Relaxed structures from a DFT study of vanadium (V, which isn't a vacancy) on Mg's site in MgZnSe2 (P-4m2)

They can include metastable forms and reference structures, such as a clean host or a free molecule. Learned potentials proposed many of the starting structures, and made any amorphous part.

A periodic cell (Mg11Se24VZn12, charge +2, net moment 1 μB), relaxed in HSE06:
48
Lattice="-4.0806 -8.1612 -5.8158 4.0806 -8.1612 5.8158 -8.1612 4.0806 5.8158" pbc="T T T"
Zn -6.228 -6.16 -2.869
Se -2.066 -12.201 -1.517
Se -6.107 -8.179 -1.523
Se -2.046 -8.17 -1.495
Se -6.168 -4.109 -1.546
Se -2.087 -4.132 -1.536
Mg -4.114 -12.199 0.003
Mg -4.088 -8.178 0.038
Mg -8.173 -4.092 0.03
Mg -4.133 -4.122 -0.005
Se 0 -1.882 1.437
Se -0.014 -14.453 1.45
Se 0.009 -10.223 1.548
Se -8.138 -6.138 1.504
Se -4.072 -6.133 1.529
Se 0.03 -6.098 1.535
Se -4.102 -2.054 1.476
Se -8.151 -2.028 1.484
Se -4.094 -10.212 1.575
Zn -2.037 -10.198 2.931
Zn -6.142 -10.083 2.893
Zn -10.099 -6.082 2.931
Zn -6.099 -6.103 2.912
Zn -2.033 -6.114 2.895
Zn -10.104 -2.096 2.926
Zn -6.124 -2.061 2.894
Zn -2.142 -2.021 2.91
Se -2.019 -4.054 4.247
Se -6.102 -8.13 4.328
Se -1.961 -8.148 4.284
Se -6.128 -4.074 4.289
Se -6.121 -0.024 4.298
Se -6.307 -12.24 4.36
Se 2.219 -8.162 4.35
V 4.074 -8.164 5.814
Mg -8.162 -8.145 5.782
Mg -4.019 -8.146 5.788
Mg -8.138 -4.083 5.834
Mg -4.067 -4.066 5.763
Mg -8.18 -0.022 5.76
Mg -4.076 -0.012 5.806
Mg 0.018 -8.142 5.862
Se -4.077 -6.098 7.31
Se -0.044 -6.082 7.341
Se -4.063 -2.053 7.33
Zn -6.088 -6.236 8.67
Zn -2.087 -6.215 8.698
Zn -6.081 -1.93 8.678

A periodic cell (Mg11Se24VZn12, charge +1, net moment 2 μB), relaxed in HSE06 with forces of up to 0.14 eV/Å left:
48
Lattice="-4.0806 -8.1612 -5.8158 4.0806 -8.1612 5.8158 -8.1612 4.0806 5.8158" pbc="T T T"
Zn -6.163 -6.146 -2.904
Se -2.053 -12.215 -1.528
Se -6.115 -8.17 -1.527
Se -2.044 -8.164 -1.514
Se -6.141 -4.102 -1.539
Se -2.061 -4.107 -1.539
Mg -4.093 -12.223 0
Mg -4.085 -8.172 0.018
Mg -8.164 -4.089 0.012
Mg -4.101 -4.102 -0.009
V -0.003 -0.001 0
Se 0 -1.959 1.449
Se -0.009 -14.366 1.453
Se 0.011 -10.209 1.535
Se -8.15 -6.129 1.512
Se -4.074 -6.127 1.521
Se 0.024 -6.109 1.53
Se -8.158 -2.039 1.503
Se -4.091 -2.049 1.497
Se -4.092 -10.21 1.55
Zn -6.139 -10.159 2.91
Zn -2.038 -10.202 2.917
Zn -10.164 -6.094 2.904
Zn -6.109 -6.117 2.909
Zn -2.033 -6.118 2.899
Zn -10.168 -2.07 2.902
Zn -6.122 -2.053 2.901
Zn -2.079 -2.025 2.896
Se -6.113 -8.151 4.308
Se -2.006 -8.156 4.293
Se 2.135 -8.158 4.347
Se -6.124 -4.081 4.292
Se -2.027 -4.062 4.266
Se -6.122 -0.012 4.292
Se -6.218 -12.242 4.353
Mg -4.055 -8.157 5.804
Mg 0.01 -8.151 5.839
Mg -8.162 -8.147 5.793
Mg -8.151 -4.08 5.823
Mg -4.072 -4.073 5.787
Mg -8.171 -0.014 5.783
Mg -4.08 -0.005 5.81
Se -4.08 -6.109 7.324
Se -0.027 -6.102 7.343
Se -4.072 -2.046 7.332
Zn -6.099 -6.161 8.708
Zn -2.072 -6.157 8.72
Zn -6.093 -1.995 8.712

A periodic cell (Mg11Se24VZn12, net moment 3 μB), relaxed in HSE06:
48
Lattice="-4.0806 -8.1612 -5.8158 4.0806 -8.1612 5.8158 -8.1612 4.0806 5.8158" pbc="T T T"
Zn -6.097 -6.12 -2.902
Se -2.025 -12.258 -1.517
Se -6.115 -8.161 -1.518
Se -2.028 -8.162 -1.489
Se -6.146 -4.084 -1.504
Se -2.036 -4.066 -1.515
Mg -4.068 -12.25 0.001
Mg -4.082 -8.169 0.014
Mg -8.212 -4.084 0.005
Mg -4.089 -4.077 -0.003
Se 0.046 -14.333 1.547
Se -4.09 -10.215 1.528
Se -0.014 -10.236 1.491
Se -8.158 -6.122 1.526
Se -4.08 -6.118 1.52
Se -0.005 -6.087 1.486
Se -8.151 -2.041 1.525
Se -4.059 -2.031 1.514
Se 0.045 -1.976 1.532
Zn -6.132 -10.222 2.916
Zn -2.038 -10.219 2.905
Zn -10.177 -6.114 2.94
Zn -6.118 -6.125 2.91
Zn -2.031 -6.118 2.895
Zn -10.169 -2.044 2.944
Zn -6.107 -2.033 2.901
Zn -2.012 -2.036 2.902
Se 1.989 -8.169 4.197
Se -6.195 -12.247 4.328
Se -6.12 -8.171 4.29
Se -2.045 -8.166 4.278
Se -6.117 -4.076 4.288
Se -2.024 -4.08 4.288
Se -6.125 0.011 4.288
Mg -8.148 -8.219 5.821
Mg -4.077 -8.173 5.804
Mg -0.005 -8.157 5.798
V 3.964 -8.148 5.784
Mg -8.144 -4.082 5.828
Mg -4.072 -4.078 5.797
Mg -4.085 0.011 5.806
Mg -8.157 0.062 5.818
Se -4.069 -6.123 7.314
Se 0.015 -6.128 7.338
Se -4.075 -2.037 7.318
Zn -6.125 -6.159 8.666
Zn -2.041 -6.105 8.723
Zn -6.125 -2.011 8.673

A periodic cell (Mg11Se24VZn12, charge -1, net moment 4 μB), relaxed in HSE06:
48
Lattice="-4.0806 -8.1612 -5.8158 4.0806 -8.1612 5.8158 -8.1612 4.0806 5.8158" pbc="T T T"
Zn -2.049 -10.212 -2.891
Zn -6.073 -6.115 -2.911
Zn -2.048 -6.107 -2.892
Se -2.019 -12.278 -1.529
Se -6.12 -8.154 -1.503
Se -2.023 -8.159 -1.509
Se -6.142 -4.074 -1.487
Se -2.037 -4.048 -1.517
Mg -4.055 -12.259 -0.002
Mg -4.068 -8.162 -0.003
Mg 0.006 -8.166 0.007
Mg -8.168 -8.142 -0.005
Mg -8.235 -4.074 -0.012
Mg -4.079 -4.067 0.004
Mg -0.006 -3.988 0.01
Se -4.06 -10.205 1.512
Se -0.028 -10.247 1.465
Se -8.162 -6.11 1.528
Se -4.072 -6.12 1.526
Se -0.028 -6.083 1.462
Se -8.161 -2.042 1.532
Se -4.067 -2.041 1.542
Se 0.028 -14.334 1.556
Se 0.026 -1.989 1.556
Zn -6.11 -10.252 2.911
Zn -2.025 -10.207 2.92
Zn -6.12 -6.13 2.909
Zn -2.022 -6.133 2.92
Zn -6.117 -2.029 2.911
Zn -1.993 -2.026 2.9
Se 1.953 -8.166 4.128
Se -6.198 -12.234 4.319
Se -6.115 -8.181 4.285
Se -2.003 -8.167 4.322
Se -6.113 -4.082 4.299
Se -2.03 -4.088 4.305
Se -6.128 0.023 4.291
Mg -8.152 -8.259 5.823
Mg -4.068 -8.18 5.802
Mg 0.111 -8.163 5.831
V 3.87 -8.165 5.784
Mg -4.067 -4.088 5.817
Se -4.063 -6.138 7.313
Se 0.024 -6.123 7.349
Se -4.064 -2.032 7.309
Zn -6.136 -6.138 8.653
Zn -2.025 -6.064 8.731
Zn -6.135 -2.033 8.652

A periodic cell (Mg11Se24VZn12, charge -3), relaxed in HSE06:
48
Lattice="-4.0806 -8.1612 -5.8158 4.0806 -8.1612 5.8158 -8.1612 4.0806 5.8158" pbc="T T T"
Zn -2.106 -10.21 -2.899
Zn -6 -6.103 -2.882
Zn -2.085 -6.076 -2.894
Se -2.032 -12.272 -1.537
Se -6.085 -8.162 -1.485
Se -2.032 -8.148 -1.514
Se -6.098 -4.063 -1.463
Se -2.036 -4.032 -1.507
Mg -4.031 -12.27 0.021
Mg -0.007 -12.273 -0.004
Mg -8.144 -8.154 0.001
Mg -4.046 -8.177 0.015
Mg -0.007 -8.162 0.006
V -12.228 -4.076 -0.001
Mg -8.183 -4.067 0.005
Mg -4.046 -4.068 0.031
Mg 0.003 -4.035 0.004
Se 0.031 -14.332 1.459
Se -4.05 -10.219 1.523
Se -0.005 -10.21 1.495
Se -8.178 -6.117 1.519
Se -4.088 -6.129 1.527
Se -0.027 -6.11 1.488
Se -8.156 -2.032 1.535
Se 0.004 -1.969 1.461
Se -4.053 -2.043 1.56
Zn -6.118 -10.259 2.902
Zn -2.017 -10.205 2.927
Zn 2.021 -6.186 2.899
Zn -6.144 -6.131 2.911
Zn -2.039 -6.139 2.926
Zn -1.953 -2.054 2.934
Zn -6.113 -2.023 2.919
Se -6.114 -8.172 4.304
Se -2.006 -8.169 4.342
Se 2.103 -8.159 4.347
Se -6.116 -4.082 4.316
Se -2.006 -4.109 4.333
Se -6.107 0.02 4.309
Se -6.165 -12.235 4.354
Mg -4.074 -8.168 5.82
Mg 0.067 -8.168 5.846
Mg -4.061 -4.092 5.823
Se -4.05 -6.126 7.325
Se -4.084 -2.045 7.312
Se 0.074 -6.13 7.364
Zn -1.991 -6.057 8.721
Zn -6.113 -6.049 8.713

A periodic cell (Mg11Se24VZn12, charge -3, net moment 4 μB), relaxed in HSE06:
48
Lattice="-4.0806 -8.1612 -5.8158 4.0806 -8.1612 5.8158 -8.1612 4.0806 5.8158" pbc="T T T"
Zn -2.086 -10.219 -2.897
Zn -6.03 -6.094 -2.884
Zn -2.065 -6.079 -2.895
Se -2.029 -12.272 -1.519
Se -6.095 -8.158 -1.492
Se -2.032 -8.152 -1.518
Se -6.093 -4.057 -1.459
Se -2.035 -4.038 -1.501
Mg -4.038 -12.266 0.019
Mg -8.145 -8.154 0.004
Mg -4.053 -8.171 0.007
Mg -0.004 -8.163 -0.004
Mg -8.175 -4.07 0.011
Mg -4.047 -4.067 0.032
Se 0.029 -14.252 1.516
Se -4.049 -10.209 1.515
Se 0.001 -10.203 1.49
Se -8.172 -6.118 1.52
Se -4.081 -6.129 1.527
Se -0.028 -6.12 1.484
Se 0.007 -2.053 1.511
Se -8.151 -2.033 1.53
Se -4.056 -2.038 1.552
Zn -6.111 -10.247 2.904
Zn -2.013 -10.206 2.924
Zn 2.015 -6.169 2.902
Zn -6.137 -6.131 2.911
Zn -2.034 -6.141 2.928
Zn -1.971 -2.057 2.932
Zn -6.11 -2.023 2.917
Se -6.079 -12.244 4.306
Se -6.109 -8.171 4.303
Se -2.018 -8.172 4.337
Se 2.024 -8.157 4.303
Se -6.109 -4.081 4.312
Se -2.014 -4.109 4.335
Se -6.107 0.014 4.313
V -8.148 -12.232 5.81
Mg -8.16 -8.188 5.814
Mg -4.074 -8.165 5.823
Mg 0.056 -8.166 5.838
Mg -4.063 -4.09 5.829
Mg -8.157 0.036 5.819
Se -4.058 -6.125 7.332
Se -4.084 -2.041 7.32
Se 0.064 -6.129 7.35
Zn -6.12 -6.066 8.722
Zn -1.991 -6.078 8.721

A periodic cell (Mg11Se24VZn12, charge -2, net moment 5 μB), relaxed in HSE06:
48
Lattice="-4.0806 -8.1612 -5.8158 4.0806 -8.1612 5.8158 -8.1612 4.0806 5.8158" pbc="T T T"
Zn -2.048 -10.224 -2.865
Zn -6.064 -6.105 -2.917
Zn -2.073 -6.087 -2.894
Se -2.026 -12.294 -1.517
Se -6.118 -8.143 -1.487
Se -2.032 -8.149 -1.51
Se -6.135 -4.063 -1.49
Se -2.069 -4.035 -1.514
Mg -4.057 -12.26 0.003
Mg -4.064 -8.161 0.002
Mg -0.008 -8.162 0.004
Mg -8.17 -8.143 0.002
Mg -8.225 -4.068 -0.008
Mg -4.09 -4.061 0.021
Mg -0.024 -3.952 -0.023
Se -0.029 -10.251 1.437
Se -0.043 -6.069 1.427
Se 0.026 -14.329 1.528
Se -4.063 -10.207 1.509
Se -8.168 -6.108 1.525
Se -4.074 -6.12 1.527
Se -8.169 -2.035 1.527
Se -4.068 -2.031 1.547
Se 0.042 -2.031 1.576
Zn -6.114 -10.264 2.916
Zn -2.012 -10.202 2.903
Zn -6.126 -6.128 2.904
Zn -2.011 -6.135 2.913
Zn -6.124 -2.033 2.905
Zn -1.985 -2.02 2.917
Se 1.994 -8.153 4.149
Se -6.198 -12.245 4.339
Se -6.101 -8.181 4.285
Se -1.976 -8.169 4.316
Se -6.115 -4.084 4.31
Se -2.027 -4.091 4.307
Se -6.127 0.017 4.295
Mg -8.15 -8.278 5.804
Mg -4.046 -8.182 5.792
Mg 0.132 -8.158 5.83
V 3.894 -8.217 5.797
Mg -4.063 -4.093 5.824
Se -4.065 -6.147 7.307
Se 0.021 -6.119 7.348
Se -4.068 -2.034 7.305
Zn -6.164 -2.041 8.65
Zn -6.15 -6.115 8.663
Zn -2.033 -6.066 8.734

A periodic cell (Mg11Se24VZn12, charge -3, net moment 4 μB), relaxed in HSE06:
48
Lattice="-4.0806 -8.1612 -5.8158 4.0806 -8.1612 5.8158 -8.1612 4.0806 5.8158" pbc="T T T"
Zn -2.09 -10.217 -2.896
Zn -6.069 -6.09 -2.889
Zn -2.067 -6.093 -2.89
Se -2.042 -12.282 -1.529
Se -6.124 -8.153 -1.491
Se -2.03 -8.158 -1.506
Se -6.13 -4.051 -1.468
Se -2.057 -4.039 -1.504
Mg -4.06 -12.262 0.002
Mg -4.071 -8.162 -0.01
Mg 0.001 -8.17 0.002
Mg -8.17 -8.148 0.001
Mg -8.215 -4.069 0.008
Mg -4.081 -4.061 0.016
Mg -0.015 -4.008 -0.004
Se 0.014 -14.276 1.538
Se -4.063 -10.204 1.492
Se -0.016 -10.235 1.461
Se -8.185 -6.115 1.52
Se -4.095 -6.122 1.51
Se -0.037 -6.106 1.464
Se -8.169 -2.029 1.523
Se -4.068 -2.032 1.537
Se 0 -2.025 1.512
Zn -6.121 -10.242 2.89
Zn -2.024 -10.211 2.899
Zn 2.015 -10.171 2.884
Zn 2.004 -6.164 2.881
Zn -6.142 -6.129 2.905
Zn -2.041 -6.134 2.906
Zn -6.122 -2.023 2.908
Zn -1.99 -2.045 2.923
Se -6.095 -12.251 4.272
Se -6.114 -8.178 4.288
Se -2.017 -8.172 4.305
Se 2.023 -8.168 4.265
Se -6.117 -4.08 4.301
Se -2.033 -4.106 4.32
Se -6.127 0.015 4.303
V -8.154 -12.215 5.781
Mg -8.166 -8.247 5.797
Mg -4.07 -8.174 5.797
Mg 0.06 -8.167 5.809
Mg -4.077 -4.096 5.822
Se -4.078 -6.142 7.309
Se 0.045 -6.132 7.326
Se -4.094 -2.039 7.301
Zn -2.014 -6.096 8.702

A periodic cell (Mg11Se24VZn12, charge +3), relaxed in DD-RSH-CAM:
48
Lattice="-4.0806 -8.1612 -5.8158 4.0806 -8.1612 5.8158 -8.1612 4.0806 5.8158" pbc="T T T"
Zn -6.284 -6.165 -2.823
Se -2.086 -12.196 -1.501
Se -6.086 -8.185 -1.507
Se -2.054 -8.174 -1.473
Se -6.167 -4.106 -1.532
Se -2.104 -4.141 -1.524
Mg -4.132 -12.182 0.006
Mg -4.143 -4.141 0.002
Mg -4.083 -8.185 0.058
Mg -8.134 -4.092 0.066
Se 0.002 -1.845 1.347
Se -0.018 -14.493 1.366
Se -4.108 -2.063 1.449
Se -0.002 -10.22 1.536
Se -8.129 -6.156 1.483
Se -4.072 -6.14 1.519
Se 0.022 -6.1 1.518
Se -8.145 -2.011 1.461
Se -4.089 -10.217 1.579
Zn -2.036 -10.189 2.948
Zn -6.143 -10.001 2.854
Zn -6.091 -6.097 2.914
Zn -2.038 -6.116 2.894
Zn -6.123 -2.07 2.891
Zn -2.209 -2.02 2.943
Zn -10.033 -6.075 2.963
Zn -10.04 -2.108 2.96
Se -1.947 -8.139 4.301
Se -6.135 -4.073 4.3
Se -2.014 -4.055 4.25
Se -6.109 -0.034 4.319
Se 2.262 -8.163 4.439
Se -6.099 -8.118 4.359
Se -6.354 -12.239 4.46
Mg -4.068 -4.066 5.738
Mg -8.185 -0.056 5.726
V 4.069 -8.163 5.816
Mg -8.173 -8.113 5.757
Mg -4.005 -8.13 5.78
Mg -8.135 -4.084 5.833
Mg -4.06 -0.029 5.803
Mg -0.009 -8.135 5.896
Se -4.074 -6.08 7.291
Se -0.047 -6.062 7.33
Se -4.058 -2.071 7.314
Zn -6.089 -6.311 8.611
Zn -6.082 -1.854 8.618
Zn -2.092 -6.285 8.662

A periodic cell (Mg11Se24VZn12, charge +2, net moment 1 μB), relaxed in DD-RSH-CAM with forces of up to 0.18 eV/Å left:
48
Lattice="-4.0806 -8.1612 -5.8158 4.0806 -8.1612 5.8158 -8.1612 4.0806 5.8158" pbc="T T T"
Zn -6.223 -6.161 -2.869
Se -2.065 -12.205 -1.502
Se -6.108 -8.178 -1.505
Se -2.045 -8.171 -1.478
Se -6.173 -4.108 -1.529
Se -2.085 -4.129 -1.521
Mg -4.113 -12.2 0.004
Mg -4.087 -8.178 0.036
Mg -8.179 -4.091 0.032
Mg -4.132 -4.123 -0.007
V -0.005 -0.004 -0.001
Se -0.014 -14.462 1.434
Se 0.002 -1.875 1.423
Se 0.011 -10.225 1.529
Se -8.142 -6.139 1.488
Se -4.074 -6.133 1.512
Se 0.03 -6.094 1.516
Se -4.1 -2.054 1.46
Se -8.153 -2.028 1.47
Se -4.093 -10.211 1.559
Zn -2.036 -10.198 2.93
Zn -6.144 -10.085 2.892
Zn -10.102 -6.084 2.934
Zn -6.102 -6.104 2.913
Zn -2.033 -6.115 2.894
Zn -10.108 -2.096 2.928
Zn -6.124 -2.059 2.895
Zn -2.14 -2.019 2.912
Se -6.104 -8.133 4.344
Se -1.962 -8.148 4.303
Se -6.127 -4.074 4.307
Se -2.02 -4.055 4.263
Se -6.12 -0.019 4.313
Se -6.315 -12.24 4.374
Se 2.231 -8.161 4.364
Mg -8.163 -8.15 5.782
Mg -4.022 -8.144 5.79
Mg -8.14 -4.082 5.833
Mg -4.067 -4.066 5.765
Mg -8.18 -0.018 5.758
Mg -4.076 -0.015 5.806
Mg 0.024 -8.142 5.86
Se -4.078 -6.097 7.293
Se -0.04 -6.084 7.327
Se -4.064 -2.053 7.313
Zn -6.086 -6.232 8.67
Zn -2.087 -6.21 8.696
Zn -6.081 -1.934 8.677

A periodic cell (Mg11Se24VZn12, charge +1, net moment 2 μB), relaxed in DD-RSH-CAM:
48
Lattice="-4.0806 -8.1612 -5.8158 4.0806 -8.1612 5.8158 -8.1612 4.0806 5.8158" pbc="T T T"
Zn -6.165 -6.143 -2.899
Se -2.053 -12.218 -1.51
Se -6.115 -8.17 -1.51
Se -2.044 -8.164 -1.497
Se -6.137 -4.099 -1.523
Se -2.06 -4.103 -1.521
Mg -4.094 -12.222 0
Mg -4.084 -8.171 0.018
Mg -8.154 -4.089 0.014
Mg -4.101 -4.102 -0.008
Se 0 -1.98 1.446
Se -0.009 -14.346 1.451
Se -4.089 -10.209 1.532
Se 0.008 -10.206 1.519
Se -8.151 -6.13 1.498
Se -4.075 -6.127 1.506
Se 0.02 -6.112 1.514
Se -8.159 -2.038 1.488
Se -4.09 -2.049 1.482
Zn -6.136 -10.156 2.905
Zn -2.038 -10.201 2.917
Zn -10.161 -6.097 2.909
Zn -6.109 -6.117 2.909
Zn -2.035 -6.118 2.9
Zn -10.165 -2.067 2.907
Zn -6.122 -2.054 2.9
Zn -2.082 -2.028 2.901
Se -6.113 -8.151 4.323
Se -2.009 -8.155 4.306
Se 2.112 -8.158 4.35
Se -6.124 -4.081 4.307
Se -2.027 -4.065 4.283
Se -6.121 -0.011 4.307
Se -6.195 -12.242 4.356
Mg -4.055 -8.156 5.803
Mg 0 -8.152 5.84
V 4.077 -8.162 5.815
Mg -8.162 -8.139 5.793
Mg -8.15 -4.08 5.822
Mg -4.072 -4.073 5.787
Mg -8.171 -0.023 5.782
Mg -4.08 -0.006 5.81
Se -4.08 -6.11 7.307
Se -0.023 -6.103 7.326
Se -4.072 -2.047 7.316
Zn -6.102 -6.163 8.703
Zn -2.068 -6.16 8.715
Zn -6.096 -1.992 8.707

A periodic cell (Mg11Se24VZn12, net moment 3 μB), relaxed in DD-RSH-CAM:
48
Lattice="-4.0806 -8.1612 -5.8158 4.0806 -8.1612 5.8158 -8.1612 4.0806 5.8158" pbc="T T T"
Zn -6.103 -6.115 -2.893
Se -2.024 -12.259 -1.499
Se -6.116 -8.162 -1.503
Se -2.028 -8.162 -1.473
Se -6.139 -4.079 -1.487
Se -2.037 -4.065 -1.498
Mg -4.068 -12.249 0.001
Mg -4.082 -8.167 0.014
Mg -8.196 -4.083 0.008
Mg -4.087 -4.078 0
Se -4.085 -10.213 1.509
Se -0.018 -10.229 1.477
Se -8.156 -6.123 1.512
Se -4.08 -6.118 1.506
Se -0.01 -6.095 1.471
Se -8.148 -2.04 1.51
Se -4.059 -2.031 1.5
Se 0.042 -2.018 1.537
Se 0.042 -14.29 1.553
Zn -6.126 -10.216 2.91
Zn -2.039 -10.218 2.905
Zn -10.172 -6.117 2.945
Zn -6.117 -6.124 2.91
Zn -2.033 -6.118 2.896
Zn -10.163 -2.042 2.948
Zn -6.106 -2.034 2.902
Zn -2.018 -2.042 2.911
Se 1.943 -8.169 4.19
Se -6.152 -12.247 4.322
Se -6.119 -8.17 4.303
Se -2.052 -8.165 4.289
Se -6.117 -4.076 4.303
Se -2.026 -4.086 4.307
Se -6.124 0.009 4.302
Mg -8.146 -8.202 5.82
Mg -4.078 -8.173 5.803
Mg -0.023 -8.159 5.8
V 3.965 -8.147 5.784
Mg -8.143 -4.082 5.826
Mg -4.073 -4.078 5.798
Mg -8.156 0.046 5.817
Mg -4.085 0.012 5.806
Se -4.069 -6.124 7.298
Se 0.018 -6.129 7.32
Se -4.074 -2.036 7.302
Zn -6.129 -6.165 8.66
Zn -2.036 -6.11 8.717
Zn -6.13 -2.005 8.667

A periodic cell (Mg11Se24VZn12, charge -1, net moment 4 μB), relaxed in DD-RSH-CAM:
48
Lattice="-4.0806 -8.1612 -5.8158 4.0806 -8.1612 5.8158 -8.1612 4.0806 5.8158" pbc="T T T"
Zn -6.095 -6.156 -2.973
Se -2.017 -12.291 -1.509
Se -2.028 -8.16 -1.486
Se -6.098 -8.148 -1.494
Se -6.177 -4.102 -1.493
Se -2.046 -4.035 -1.492
Mg -4.07 -12.239 0
Mg -4.071 -8.171 0.021
Mg 0.005 -8.167 0.01
Mg -8.15 -8.133 -0.025
Mg -8.265 -4.077 -0.03
Mg -4.116 -4.086 -0.005
Se -0.058 -10.254 1.437
Se -0.042 -6.082 1.442
Se -4.075 -10.21 1.536
Se -8.141 -6.109 1.508
Se -4.046 -6.127 1.522
Se -4.081 -2.068 1.517
Se -8.151 -2.048 1.508
Se 0.068 -14.261 1.575
Se 0.074 -2.044 1.56
Zn -1.996 -1.983 2.849
Zn -6.128 -10.275 2.943
Zn -10.162 -6.136 2.94
Zn -6.099 -6.127 2.901
Zn -10.164 -2.014 2.944
Zn -6.112 -2.042 2.903
Zn -2.027 -10.198 2.955
Zn -2.011 -6.141 2.96
Se 1.933 -8.179 4.007
Se -6.082 -8.179 4.293
Se -6.118 -4.089 4.319
Se -2.024 -4.057 4.301
Se -6.119 0.014 4.295
Se -6.312 -12.234 4.408
Se -1.913 -8.172 4.376
Mg -8.128 -8.237 5.799
Mg -4.016 -8.192 5.779
Mg -4.06 -4.086 5.804
Mg -8.153 0.072 5.811
Mg 0.269 -8.146 5.899
V 3.637 -8.141 5.909
Se -4.059 -6.152 7.268
Se -4.048 -2.019 7.271
Se -0.036 -6.077 7.356
Zn -6.141 -6.187 8.587
Zn -6.131 -2.002 8.598
Zn -2.068 -6.04 8.765

A periodic cell (Mg11Se24VZn12, charge -3), relaxed in DD-RSH-CAM:
48
Lattice="-4.0806 -8.1612 -5.8158 4.0806 -8.1612 5.8158 -8.1612 4.0806 5.8158" pbc="T T T"
Zn -2.098 -10.212 -2.9
Zn -6.011 -6.1 -2.879
Zn -2.072 -6.075 -2.892
Se -2.027 -12.268 -1.516
Se -6.088 -8.162 -1.471
Se -2.034 -8.148 -1.498
Se -2.032 -4.035 -1.488
Se -6.092 -4.066 -1.444
Mg -4.032 -12.269 0.02
Mg -8.145 -8.152 0.001
Mg -4.05 -8.175 0.015
Mg -0.004 -8.161 0.002
Mg -8.171 -4.069 0.008
Mg -4.044 -4.07 0.033
Se 0.036 -14.295 1.475
Se -4.051 -10.217 1.503
Se -0.006 -10.205 1.477
Se -8.175 -6.118 1.504
Se -4.085 -6.129 1.51
Se -0.027 -6.114 1.471
Se -8.153 -2.032 1.517
Se -4.055 -2.043 1.54
Se -0.005 -2.012 1.481
Zn -6.114 -10.246 2.897
Zn -2.018 -10.207 2.929
Zn 2.018 -6.178 2.895
Zn -6.141 -6.13 2.91
Zn -2.039 -6.138 2.927
Zn -1.968 -2.059 2.94
Zn -6.112 -2.024 2.92
Se -6.11 -12.23 4.335
Se -6.111 -8.17 4.318
Se 2.053 -8.162 4.334
Se -6.115 -4.083 4.33
Se -6.106 0.017 4.326
Se -2.015 -8.169 4.356
Se -2.007 -4.109 4.354
V -8.145 -12.24 5.809
Mg -8.161 -8.185 5.815
Mg -4.076 -8.168 5.821
Mg 0.051 -8.167 5.845
Mg -4.064 -4.09 5.822
Mg -8.154 0.038 5.823
Se -4.053 -6.125 7.308
Se 0.068 -6.127 7.348
Se -4.083 -2.042 7.297
Zn -6.118 -6.061 8.709
Zn -1.993 -6.065 8.72

A periodic cell (Mg11Se24VZn12, charge -3, net moment 4 μB), relaxed in DD-RSH-CAM with forces of up to 0.13 eV/Å left:
48
Lattice="-4.0806 -8.1612 -5.8158 4.0806 -8.1612 5.8158 -8.1612 4.0806 5.8158" pbc="T T T"
Zn -2.071 -10.221 -2.895
Zn -6.035 -6.099 -2.885
Zn -2.058 -6.086 -2.895
Se -2.024 -12.27 -1.495
Se -6.102 -8.158 -1.478
Se -2.031 -8.154 -1.5
Se -2.026 -4.046 -1.485
Se -6.088 -4.068 -1.447
Mg -4.042 -12.267 0.019
Mg -8.148 -8.152 0.005
Mg -4.058 -8.161 0.005
Mg -8.167 -4.074 0.011
Mg -4.045 -4.071 0.032
Se 0.035 -14.241 1.511
Se -4.045 -10.202 1.486
Se 0.001 -10.202 1.478
Se -8.171 -6.12 1.506
Se -4.075 -6.126 1.514
Se -0.025 -6.124 1.467
Se 0.008 -2.083 1.534
Se -8.152 -2.035 1.516
Se -4.059 -2.041 1.534
Zn -6.104 -10.228 2.89
Zn -2.017 -10.208 2.927
Zn 2.037 -10.15 2.908
Zn -6.134 -6.13 2.91
Zn -2.03 -6.136 2.931
Zn 2.018 -6.149 2.889
Zn -1.989 -2.062 2.94
Zn -6.111 -2.023 2.92
Se -6.053 -12.214 4.298
Se -6.106 -8.171 4.315
Se 1.992 -8.133 4.292
Se -6.107 -4.081 4.324
Se -6.108 0.018 4.327
Se -2.028 -8.171 4.35
Se -2.022 -4.107 4.36
Mg -8.151 -8.184 5.815
Mg -4.078 -8.165 5.826
Mg 0.037 -8.17 5.835
Mg -8.159 -4.085 5.809
Mg -4.07 -4.089 5.833
Mg -8.15 0.025 5.828
V -8.153 4.057 5.801
Se -4.059 -6.126 7.326
Se 0.06 -6.133 7.335
Se -4.081 -2.037 7.303
Zn -1.991 -6.074 8.728

A periodic cell (Mg11Se24VZn12, charge -2, net moment 5 μB), relaxed in DD-RSH-CAM:
48
Lattice="-4.0806 -8.1612 -5.8158 4.0806 -8.1612 5.8158 -8.1612 4.0806 5.8158" pbc="T T T"
Zn -2.036 -10.221 -2.884
Zn -6.084 -6.105 -2.898
Zn -2.061 -6.098 -2.902
Se -2.015 -12.282 -1.503
Se -2.028 -8.154 -1.499
Se -6.125 -8.146 -1.479
Se -6.141 -4.069 -1.462
Se -2.044 -4.04 -1.503
Mg -4.056 -12.261 0.003
Mg -4.072 -8.154 -0.003
Mg -8.177 -8.134 -0.008
Mg -8.234 -4.074 -0.006
Mg -4.083 -4.066 0.01
Mg -0.005 -4.008 0.008
Se -0.03 -10.247 1.44
Se -0.041 -6.091 1.436
Se 0.01 -14.31 1.541
Se -4.054 -10.2 1.485
Se -8.162 -6.109 1.513
Se -4.062 -6.117 1.506
Se -8.17 -2.04 1.514
Se -4.064 -2.04 1.524
Se 0.023 -2.05 1.581
Zn -6.109 -10.244 2.901
Zn -2.022 -10.203 2.924
Zn -6.115 -6.128 2.912
Zn -2.021 -6.133 2.933
Zn -6.12 -2.026 2.914
Zn -2.008 -2.033 2.925
Se 1.957 -8.129 4.128
Se -6.164 -12.225 4.313
Se -6.102 -8.184 4.293
Se -1.992 -8.171 4.348
Se -6.116 -4.08 4.314
Se -2.036 -4.093 4.344
Se -6.134 0.028 4.306
Mg -8.133 -8.26 5.81
Mg -4.062 -8.182 5.797
Mg 0.128 -8.17 5.827
V 3.909 -8.219 5.792
Mg -8.155 -4.089 5.811
Mg -4.082 -4.092 5.823
Se -4.073 -6.143 7.3
Se 0.025 -6.129 7.327
Se -4.065 -2.024 7.28
Zn -6.144 -2.013 8.624
Zn -6.153 -6.119 8.653
Zn -2.026 -6.069 8.729
